Simulation summary

Compound & Space group & Method & Remark & Mixing energy relative to Sr3LaRuZnO8 and Ba3LaRuZnO8 in the Amm2 structure [meV/atom] \\
\hline
Ba2SrLaRuZnO8 & Amm2 & PBEsol & doubtful: the cell and its end members may not have kept one structure & 16.78 \\